Calculated properties

Task: estimate the rev-vdW-DF2 result for a 2D form of BiSbSeTe2 (space group No. 10) (2 monolayers).
Answer: electron affinity 4.72 eV